Calculated properties

[HSE] CsRbAgCl3 in P21/m: computed band gap E_g = 4.26 eV
[HSE] TlAg₂F₆ (thallium silver fluoride) in P2₁/c: computed band gap E_g = 0.00 eV
[HSE] Ac1 I1 O5 in C2/c: computed band gap E_g = 3.15 eV
[r²SCAN] InGeNbO6 in P42nm: computed band gap E_g = 2.61 eV
[HSE] CaMgMo₂O₈ (calcium magnesium molybdenum oxide) in I4̄m2: computed band gap E_g = 5.23 eV
[HSE] C₁₈H₁₈Cl₂F₄N₂Pd in P1̄: computed band gap E_g = 3.89 eV
[HSE] SrHCl in P4/nmm: computed band gap E_g = 5.08 eV
[HSE] Sr₂CoO₄ (strontium cobalt oxide) in I4/mmm: computed band gap E_g = 0.00 eV
[HSE] Tl₃CeU₂Te₆ (thallium cerium uranium telluride) in C2/m: computed band gap E_g = 1.38 eV
[GW (G₀W₀@r²SCAN)] ZnBeTe₂ (zinc beryllium telluride) in Pmn2₁: computed band gap E_g = 3.02 eV
[HSE] PbOs(PO4)2 in C2/m: computed band gap E_g = 1.93 eV
[r²SCAN+U+rVV10] KBiCuCl₆ (potassium bismuth copper chloride) in C2: computed band gap E_g = 1.25 eV
[r²SCAN+rVV10] Ba₃CaU₂S₉ (barium calcium uranium sulfide) in P3̄m1: computed band gap E_g = 1.31 eV
[r²SCAN] intermetallic Y₂Pt₆Ga in C2/m: computed band gap E_g = 0.00 eV
[r²SCAN+U] K2CdNp3O12 in P-1: computed band gap E_g = 1.51 eV
[HSE] KCeMgBr6 in P-31c: computed band gap E_g = 4.81 eV